Task: estimate the DFT (PBEsol) result for TiTa3V2N6 (R32) (on the lattice of TiTa3Nb2N6).
Answer: density of states within about 0.4 eV of the Fermi energy 0.385 states/eV per atom

Q: What does DFT (PBEsol) give for VCuAl<sub>2</sub> (P4/mmm)?
A: The elastic constant C<sub>13</sub> is 102.5 GPa, the elastic constant C<sub>33</sub> is 220.9 GPa, the elastic constant C<sub>44</sub> is 105.8 GPa, the direction-averaged Drude plasma frequency is 4.098 eV, the basal-plane Drude plasma energy ħω_p is 3.989 eV and the c-axis Drude plasma frequency is 4.307 eV.

Q: What does HSE06 hybrid DFT give for GePb<sub>8</sub>C (R3m)?
A: The calculated E<sub>gap</sub> is 0.0 eV.

Task: estimate the rev-vdW-DF2 result for Ta<sub>3</sub>NbRh<sub>4</sub>In<sub>2</sub> (Amm2) (biaxially strained by +0.8% in the (010) plane).
Answer: density of states within about 0.2 eV of the Fermi energy 0.746 states/eV per atom